Computed values

H/Ge(111) at a coverage of one H on every top-layer Ge atom, etch step (*Ge)GeH3 → *GeH + GeH2(g) (GeH2 leaving; once the site has reacted with 2 H2), simulation cell of 1.25 nm² by HSE06-D3(BJ)//r²SCAN+rVV10 (remark: r2SCAN+rVV10 missed its lab check on barriers; a lower path may exist; the products lie above the transition state; the saddle covers only part of the step) -> reaction barrier 1.58 eV, largest forward energy span between any two states of the reaction profile, including desorption 2.03 eV
the reaction SiHCl3* → SiCl3* + H* on Co/Si-terminated CoSi(100) precovered with 1.9 (EtCp) per nm², 1.56 nm² cell by r²SCAN+rVV10//rev-vdW-DF2 (remark: the same calculation in rev-vdW-DF2 missed its lab check on clean surfaces' barriers; it may split as it lands; the slab's lower magnetic state isn't used) -> transition-state energy relative to the adsorbed reactant 0.52 eV
bond-breaking step that turns adsorbed CH2C(CH)CH2 into adsorbed CH2C(CH)CH plus hydrogen adatom on Al/Ru-terminated RuAl(110) by optB88-vdW//rev-vdW-DF2 (remark: the same calculation in rev-vdW-DF2 missed its lab check) -> transition-state energy relative to the adsorbed reactant 0.67 eV
interstitial In near the a-Al2O3/a-InGa3Zn2O8 interface, amorphous Al2O3 layer, 4.9 Å away from interface 2, bonded to 5 oxygen atom(s) when the charge is +3 and 2 when it is +1 by HSE (remark: one site in one model; one charge is only metastable; includes a wider rearrangement of the stack; the defect moves or rebonds away from this site; this method missed its lab check; includes rebonding) -> ΔQ between the relaxed geometries of charge states +3 and +1 15.3 amu^½ Å
monoclinic zirconia, defect pair of a N-on-O substitution and a N-on-O substitution (N_O–N_O), charge +2, spin 1, on the O site with 3 Zr at a mean 2.09 Å and the O site with 3 Zr at a mean 2.09 Å, about C1 symmetry, nucleus: Zr with 6 O at 2.08 to 2.26 Å and 1 N at 2.29 Å, 3.04 Å from the atom with the most spin by DD-PBE0 on HSE06 geometries (remark: the ground state is unsure) -> ⁹¹Zr quadrupole coupling constant CQ -31.6 MHz, local spin population from Voronoi analysis 0.038 electrons
AlSb (F-43m) with Si on 6.25% of the Al sites (1.1×10²¹ cm⁻³), periodic array of neutral dopants, at the undoped r2SCAN+rVV10 lattice, no spin-orbit coupling by HSE06 on r²SCAN geometries (remark: not checked against measurements) -> calculated band gap Eg of the undoped host 1.738 eV
LaCl3(10-10), reaction La* + PEt3(g) → La(PEt3)* at a top La atom (originally bonded to 8 Cl), 1.96 nm² cell by ωB97M-V//r²SCAN+rVV10 (remark: not checked against measurements) -> reaction energy ΔE for taking up the ligand -1.43 eV
HfSiO4 (space group I41/amd), N on O's site next to Y on Hf's site, charge 0, spin 1, about Cs symmetry, nucleus: O with 1 Si at 1.63 Å and 2 Hf at 2.13 to 2.29 Å, 2.59 Å from the atom with the most spin, mean of 2 alike by DD-PBE0 on HSE06 geometries -> ¹⁷O isotropic hyperfine coupling constant -8.88 MHz, uniaxial hyperfine constant b of the oxygen-17 nucleus (A∥ = a + 2b) -5.82 MHz, e²qQ/h for ¹⁷O -2.51 MHz, local spin population from Voronoi analysis 0.062 electrons
hexagonal La2O3 (space group P-3m1), Sr on La's site next to a vacancy of O, charge 0, spin 1/2, on the O site with 6 La at a mean 2.73 Å, about Cs symmetry, nucleus: O with 4 La at 2.30 to 2.45 Å, 2.3 Å from the atom with the most spin by PBEsol on HSE06 geometries -> ¹⁷O isotropic hyperfine coupling constant -5.02 MHz, uniaxial hyperfine constant b of the oxygen-17 nucleus (A∥ = a + 2b) -0.62 MHz, e²qQ/h for ¹⁷O -0.50 MHz, local spin population from Voronoi analysis 0.005 electrons
α-cristobalite SiO2(101) with 4.9 single Si-OH groups per nm², reaction O-GaEt2* + OH → O-GaEt(OH)* + Et (ligand's substitution by a radical; following O-H* + GaEt3 → O-GaEt2* + C2H6; the grafted Ga is bonded to one O and one OH of the surface), A = 1.63 nm² per surface cell by RPBE//r²SCAN+rVV10 (remark: not checked against measurements; an electron probably moves on adsorption; the surface has already gained unpaired spins) -> adsorption energy before reaction, E(adsorbed) − E(separated) -2.12 eV
bare Pd(111), N atom (bonded to 2 C and Hf; one of 2 alike) of intact adsorbed Hf(NMe2)4, coverage 0.95 per nm² by r²SCAN ΔSCF on r²SCAN+rVV10 geometries (remark: its lab check passed, but had no case like this) -> N 1s core-level binding energy relative to EF (calibrated against one experimental peak) 397.50 eV
Ir(CH2CHCH2)2* → Ir(CH2CHCH2)(CH2CHCH)* + H* on Ir(100) by RPBE//rev-vdW-DF2 -> transition-state energy relative to the adsorbed reactant 0.38 eV